Q: What does HISS give for VTa4NbC6 (P-3m1)?
A: The N(E) within ~0.4 eV of EF is 0.258 states/eV per atom.

Task: estimate the HSE06 result for AlBNP (Pmc2₁) (+2% biaxial strain in the (001) plane).
Answer: calculated energy band gap 1.4 eV

Task: estimate the PBEsol result for CuZn₂AlS₄ (I4̄2m).
Answer: mean atomic volume 19 Å³/atom

Q: What does HSE06 give for CrB-type niobium monoboride (Cmcm) (+4.5% shear strain between [001] and [010])?
A: The lowest optical phonon frequency at Γ (imaginary shown as negative) is 220.9 1/cm.

Task: estimate the HSE06 result for InAl2BP4 (Amm2).
Answer: calculated minimum vertical band gap 1.262 eV

Task: estimate the HSE06 result for Cs₂AgAs (Cmcm).
Answer: calculated energy band gap 1.6 eV

Task: estimate the r²SCAN result for InGa₃P₂Sb₂ (P4̄m2) (-1% biaxial strain in the (001) plane) (remark: without LO-TO splitting).
Answer: highest Γ-point phonon frequency 333 1/cm

Q: What does HSE06 give for CdHgZn₂S₄ (P4̄2m) (+1.8% shear strain between [110] and [001])?
A: The lowest optical phonon frequency at Γ (imaginary shown as negative) is 44.58 1/cm.